First-principles data

formula, space group, case, functional, remark, result
Mg2Sc2Co, I4/mmm, at 4 GPa, PBEsol+DMFT, -, largest long-lived d-shell local moment in the paramagnetic state 0.363 μB; maximum instantaneous local moment of a d shell 1.435 μB; ratio of the quasiparticle effective mass to the band mass 1.341
Zr4VMo5Ir2, Amm2, strained +2.4% in shear between [100] and [001], PBEsol+DMFT, -, largest long-lived d-shell local moment in the paramagnetic state 0.191 μB; maximum instantaneous local moment of a d shell 1.872 μB; ratio of the quasiparticle effective mass to the band mass 1.083
Ti3Ru, Fm-3m, at 10 GPa, PBEsol+DMFT, -, largest long-lived d-shell local moment in the paramagnetic state 0.604 μB; maximum instantaneous local moment of a d shell 1.758 μB; ratio of the quasiparticle effective mass to the band mass 1.347
Mn2CoInN, P4/mmm, +2% biaxial strain in the (001) plane, PBEsol+DMFT, -, largest long-lived d-shell local moment in the paramagnetic state 2.449 μB; maximum instantaneous local moment of a d shell 2.924 μB
Hf2Mn4Al3, P-3m1, -, PBEsol+DMFT, -, largest long-lived d-shell local moment in the paramagnetic state 1.297 μB; maximum instantaneous local moment of a d shell 2.248 μB; ratio of the quasiparticle effective mass to the band mass 2.257
FeNi3, I4/mmm, -, PBEsol+DMFT, not the ground state, largest long-lived d-shell local moment in the paramagnetic state 2.399 μB; maximum instantaneous local moment of a d shell 2.668 μB
ScNi2Ga, Cmcm, -, PBEsol+DMFT, -, largest long-lived d-shell local moment in the paramagnetic state 0.043 μB; maximum instantaneous local moment of a d shell 1.000 μB; ratio of the quasiparticle effective mass to the band mass 1.160
Fe2AlB2, Cmmm, -, PBEsol+DMFT, -, largest long-lived d-shell local moment in the paramagnetic state 0.672 μB; maximum instantaneous local moment of a d shell 1.768 μB; ratio of the quasiparticle effective mass to the band mass 2.142
Co7Al, Fm-3m, +0.8% biaxial strain in the (001) plane, PBEsol+DMFT, -, largest long-lived d-shell local moment in the paramagnetic state 0.751 μB; maximum instantaneous local moment of a d shell 1.651 μB; ratio of the quasiparticle effective mass to the band mass 2.106
NaCrS2, P-3m1, -, PBEsol+DMFT, -, largest long-lived d-shell local moment in the paramagnetic state 3.079 μB; maximum instantaneous local moment of a d shell 3.289 μB
Mn4FeAl5, P4/mmm, -, PBEsol+DMFT, -, largest long-lived d-shell local moment in the paramagnetic state 2.220 μB; maximum instantaneous local moment of a d shell 2.738 μB
SrMnNiGe2, F222, ordered variant in I-4m2, PBEsol+DMFT, -, largest long-lived d-shell local moment in the paramagnetic state 2.903 μB; maximum instantaneous local moment of a d shell 3.222 μB
Hf3VCo4, P4/mmm, -, PBEsol+DMFT, -, largest long-lived d-shell local moment in the paramagnetic state 0.660 μB; maximum instantaneous local moment of a d shell 2.016 μB; ratio of the quasiparticle effective mass to the band mass 1.798
Ir5Fe, Pm, at 4 GPa, PBEsol+DMFT, -, largest long-lived d-shell local moment in the paramagnetic state 1.437 μB; maximum instantaneous local moment of a d shell 2.267 μB; ratio of the quasiparticle effective mass to the band mass 1.701
Hf2ZrCo3, P4/mmm, -, PBEsol+DMFT, -, largest long-lived d-shell local moment in the paramagnetic state 0.484 μB; maximum instantaneous local moment of a d shell 1.488 μB; ratio of the quasiparticle effective mass to the band mass 1.627
LuNb2Al4, I4/mmm, (001) in-plane biaxial strain of +1%, PBEsol+DMFT, -, largest long-lived d-shell local moment in the paramagnetic state 0.105 μB; maximum instantaneous local moment of a d shell 1.757 μB; ratio of the quasiparticle effective mass to the band mass 1.073